Simulation summary

Task: estimate the rev-vdW-DF2 result for BH3 adsorbed on Ir(111) precovered with 2.5 Me-amd per nm² (1.61 nm² cell, Me-amd: N,N'-dimethylacetamidinate).
Answer: shortest B–Ir bond length between adsorbate and surface 2.14 Å, shortest H–Ir bond length between adsorbate and surface 1.83 Å and d$_{max}$(B-H) within the adsorbate 1.33 Å

Q: What does transition-state theory on HSE06-D3(BJ)//r2SCAN+rVV10 with a ωB97M-V cluster correction give for the etch step (*O)2(*SiCl)SiCl + Cl(g) → (*O)2SiCl2 + *SiCl• (Cl• breaking the Si-Si dimer bond; O inserted in two of its back bonds) on Si(100)-(2×1), with one Cl on each dimer atom (1.18 nm² cell) (remark: r2SCAN+rVV10 missed its lab check on barriers; a lower path may exist; its electronic state is in doubt; semilocal DFT tends to lower or remove radicals' barriers)?
A: The log10 of the first-order rate constant in s⁻¹ for reaction of the adsorbed reactant at 25 °C is 2.1 and the log10 of the first-order rate constant in s⁻¹ for reaction of the adsorbed reactant at 250 °C is 6.5.

Task: estimate the r²SCAN result for an O atom (bonded to 1 In, 1 Ga and 1 Zn; 2.92 Å from the defect) at interstitial H (charge +1; as a hydroxyl; nearest metals In at 2.6 Å, In at 2.7 Å, In at 2.7 Å, Ga at 2.8 Å and In at 3.0 Å) in amorphous In-Ga-Zn oxide (In:Ga:Zn = 3:2:1) (remark: such values missed their lab check; a learned potential made the glass).
Answer: ¹⁷O NMR quadrupolar coupling parameter C_Q -3.41 MHz and quadrupolar asymmetry parameter η$_Q$ 0.80

Task: estimate the harmonic transition-state theory on RPBE//rev-vdW-DF2 result for CCCC(CF)O* dissociating to CCCC(C)O* + F* on Al/Cu-terminated η2-CuAl(001) (b < c < a) (remark: the surface itself rearranges).
Answer: base-10 logarithm of the forward reaction rate constant in s⁻¹ at 200 °C 9.1, base-10 logarithm of the forward reaction rate constant in s⁻¹ at 300 °C 9.9, base-10 logarithm of the forward reaction rate constant in s⁻¹ at 400 °C 10.4 and log10 of the backward rate constant in site⁻¹ s⁻¹ at 300 °C and unit coverages -8.7

Q: What does HISS give for the $\mathrm{H_{i}}$–$\mathrm{V_{As}}$ complex in zinc-blende gallium arsenide in No. 216 (spin moment 0 μB at q = 0, 1 μB at q = -1, metastable structure at q = 0 and -1) (remark: one charge is never the lowest (negative U); this method missed its lab check)?
A: The acceptor ionization energy (0/-1) is 1.43 eV and the (0/-1) acceptor level below the conduction band is 0.29 eV.

Q: What does r2SCAN on HSE06 geometries give for the $\mathrm{F_{i}}$–$\mathrm{V_{Ge}}$ complex in diamond-cubic germanium (at the measured lattice, charge 0, spin 1/2, about Cs symmetry, nucleus: F with 1 Ge at 1.81 Å, part of the defect, 2.8 Å from the atom with the most spin) (remark: sensitive to the k-mesh)?
A: The net spin within the atom's Voronoi cell is 0.041 electrons.

Task: estimate the r2SCAN+rVV10 result for the removal of one surface atom as NbH(g) on clean NbN(100) surface after uptake of 20.6 H atoms/nm² (cell area 0.78 nm²) (remark: not checked against measurements; a rebuilt layer, which a real surface needn't reach; an upper bound).
Answer: minimum removal energy over the sites sampled, any ligands coming from the surface 8.40 eV

Q: What does DD-RSH-CAM give for a $\mathrm{Ir_{Ga}}$ center in ordered Ga$_{0.125}$Al$_{0.875}$N in No. 8 (ordered alloy)?
A: The d$_{min}$(Ir–N), q = -1 is 2.12 Å, the distance of the Ir atom from the lattice site, charge -1 is 0.10 Å, the d$_{min}$(Ir–N), q = -2 is 2.03 Å, the distance of the Ir atom from the lattice site, charge -2 is 0.44 Å, the d$_{min}$(Ir–N), q = -3 is 2.02 Å and the distance of the Ir atom from the lattice site, charge -3 is 0.54 Å.

Q: What does r²SCAN give for C substituting for Si at the coincidence interface of Si-terminated CoSi2(111) with N-terminated wurtzite AlN(000-1) (substituting on the most open Si site, one solute atom per 1.10 nm², matched at 9:13 surface cells, rotated by 13.9°, AlN strained by 0.7% and 0.7%) (remark: not checked against measurements; an idealized interface, with no sites tried inside the AlN; may depend strongly on the coverage)?
A: The E$_{seg}$ relative to a substitutional site in bulk CoSi$_2$ (negative if bound) is 0.17 eV.

Q: What does PBEsol on HSE06 geometries give for Ru on Ga's site in wurtzite GaN in P63mc (charge 0, spin 1/2, about Cs symmetry, nucleus: Ga with 4 N at 1.95 to 1.96 Å, 3.24 Å from the atom with the most spin, mean of 2 alike) (remark: the isotropic part lacks core polarization)?
A: The A$_{iso}$(⁶⁹Ga) is 59.7 MHz and the ⁶⁹Ga anisotropic hyperfine parameter b (A∥ = a + 2b) is 2.11 MHz.

Q: What does rev-vdW-DF2 give for the band of the bend of OH bonded to Si (6 modes per cell) at the reacting site before the step O-H* + HfCl4 → O-HfCl3* + HCl on α-quartz SiO$_2$(10$\bar{1}$0) covered with vicinal silanols at a density of 7.6 nm⁻² (simulation cell of 1.3 nm²) (remark: not checked against measurements)?
A: The IR intensity per cell with the field normal to the surface is 160 km/mol.

Q: What does r2SCAN+rVV10 give for AlN, layered hexagonal, buckling suppressed by constraint, cation-site dopants Li (4.17%) and Ta (4.17%) (cell and ions relaxed to zero stress, single Al$_{44}$Li$_2$Ta$_2$N$_{48}$ SQS cell)?
A: The effective coordination number of aluminum is 4.6, the average first-shell bond length of Al is 1.943 Å, the effective coordination number of lithium is 4.7, the average first-shell bond length of Li is 2.070 Å, the effective coordination number of tantalum is 4.8 and the average first-shell bond length of Ta is 1.993 Å.

Q: What does LC-ωPBE-D3(BJ)/SMD//B3LYP-D4 with no outer waters give for the aqueous conversion of [Au(C3H2O4)2]⁻ (square planar, singlet, ligand bound by 4 carboxyl O) to [Au(C3H2O4)(C3H3O4)(OH)]⁻ (square planar, singlet, ligand bound by 3 carboxyl O, protonated at carboxyl O) (balanced by liquid water; ligand, in any protonation state: malonate) (remark: not checked against measurements)?
A: The standard Gibbs free energy change at 25 °C is 9.9 kJ mol⁻¹.

Q: What does r2SCAN with semicore states give for an O atom (bonded to 2 Ga and 1 Zn at 1.82 to 2.05 Å) (the lower in coupling of 2 such) in amorphous gallium-zinc oxide (2:1 Ga:Zn) (quenched sample no. 4, free of defects) (remark: such values missed their lab check; a learned potential made the glass)?
A: The ¹⁷O NMR quadrupolar coupling parameter C_Q is 4.92 MHz.

Task: estimate the DD-r2SCAN result for the $\mathrm{Ta_{Hf}}$–$\mathrm{Sr_{Hf}}$ complex in monoclinic hafnium oxide (lowest-energy structure taken separately for each charge) (remark: its two charges lie on unlike sites or axes; not checked against measurements).
Answer: acceptor ionization energy (0/-1) 1.39 eV, ∂(ε(0/-1) − E$_{VBM}$)/∂P 7 meV/GPa and pressure dependence of the (0/-1) level depth below E$_C$, d(E$_C$ − E$_T$)/dP 1 meV/GPa

Task: estimate the optB86b-vdW on r2SCAN geometries result for Fe on Si's site in TiSi in Pnma.
Answer: local magnetic moment on Fe 0.96 μ_B

Q: What does ωB97M-V/SMD//B3LYP-D4 give for the aqueous cleavage of the Si-Ge bond of SiH2(GeH3)-GeH3 (a cluster model of SiGe) by OH⁻ (1 further explicit water, etchant at 1 mol/L, associative path) (remark: this method missed its lab check; with so few waters the separated reactants lie too high, so the etchant seems too reactive)?
A: The complexation free energy at 25 °C (reactant complex minus separated reactants) is 25.6 kJ mol⁻¹, the Gibbs free energy of the first transition state (Si-O bond formation) relative to the separated reactants at 25 °C is 38.7 kJ mol⁻¹, the free energy of intermediate 1 (adduct) at 25 °C with respect to the separated reactants is -10.5 kJ mol⁻¹, the ΔG(isolated reactants → transition state 2) for cleavage of the Si–Ge bond at 25 °C is 12.5 kJ mol⁻¹, the Gibbs energy of the 2nd intermediate with respect to the infinitely separated reactants at 25 °C (bond ruptured, new group attached to the centre) is -19.9 kJ mol⁻¹ and the Gibbs free energy of TS3 (H transfer) relative to the separated reactants at 25 °C is -2.7 kJ mol⁻¹.

Task: estimate the GGA-PBEsol result for nickel in No. 225 (under [211] uniaxial tensile stress) (remark: past the first instability in PBEsol).
Answer: volume change at 10% tensile strain 4.6 %, volume change at 12.5% tensile strain 5.7 %, volume change at 15% tensile strain 6.8 %, volume change at 17.5% tensile strain 7.7 %, volume change at 20% tensile strain 8.5 % and volume change at 22.5% tensile strain 9.2 %

Task: estimate the HSE06 result for S on C's site in 4H-SiC in P63mc (4H polytype, charge +1, spin 1/2, on the hexagonal site of C, about Cs symmetry, nucleus: Si with 3 C at 1.84 Å and 1 S at 2.31 Å, with the most spin).
Answer: net spin within the atom's Voronoi cell 0.236 electrons, l = 0 projected spin population in the atom's PAW sphere 0.008 electrons, N$_p$↑ − N$_p$↓ in the atom's PAW sphere 0.088 electrons and d contribution to the site's PAW-sphere spin magnetisation 0.016 electrons

Q: What does r2SCAN on HSE06 geometries give for the $\mathrm{Zn_{Al}}$–$\mathrm{Hf_{Al}}$ complex in α-alumina (charge +1, spin 1/2, about C1 symmetry, nucleus: Al with 6 O at 1.83 to 1.99 Å, 1.95 Å from the atom with the most spin) (remark: HSE06, which gave the structure, may spread the hole too far)?
A: The quadrupole coupling constant C$_Q$(²⁷Al) is 2.92 MHz and the net spin within the atom's Voronoi cell is -0.002 electrons.

Task: estimate the r2SCAN+rVV10//rev-vdW-DF2 result for Ni(CO)$_4$/Si-covered δ-Ni$_2$Si(100) (b < a < c, Ni-terminated, 13.4 Si/nm²) (A = 1.05 nm²) (remark: the same calculation in rev-vdW-DF2 missed its lab check on clean surfaces; the surface itself rearranges; an adsorbed state may be short-lived; it may split as it lands).
Answer: change in adsorbate binding energy from the clean surface (positive = weakened, negative = strengthened) 0.77 eV

Task: estimate the r²SCAN result for an O atom (bonded to 2 Ga and 2 Zn; 3.28 Å from the defect) at an O vacancy holding one H (charge +1; as H on metal; the missing O was bonded to 3 Ga; nearest metals Ga at 1.8 Å, Ga at 2.3 Å, Ga at 3.1 Å, Zn at 3.1 Å and Ga at 3.5 Å) in amorphous Ga-Zn oxide (Ga:Zn = 5:1) (remark: such values missed their lab check; a learned potential made the glass).
Answer: ¹⁷O NMR quadrupolar coupling parameter C_Q -2.39 MHz and quadrupolar asymmetry parameter η$_Q$ 0.52

Q: What does HSE06 (partly with r2SCAN force constants) + T-matrix and Boltzmann transport give for a $\mathrm{Zn_{i}}$ center in boron nitride in No. 216 (neutral defects, 1 × 10²⁰ cm⁻³, 300 K, RTA) (remark: the same calculation in r2SCAN missed its lab check; from a small supercell, whose images affect the defect strongly)?
A: The phonon frequency at 50% thermal conductivity accumulation is 10 THz and the phonon mean free path at 50% cumulative thermal conductivity is 70 nm.

Task: estimate the PBE0-D3(BJ)//ωB97X-D3(BJ) result for the gas-phase silyl-transfer reaction Ta((CH$_3$)$_3$CN)(N(CH$_3$)$_2$)3 + SiHCl$_3$ ⟶ Ta((CH$_3$)$_3$CN)(N(CH$_3$)$_2$)2(SiCl$_3$) + HN(CH$_3$)$_2$ (remark: not checked against measurements).
Answer: ΔH$_{rxn}$ at 298 K 32.0 kJ mol⁻¹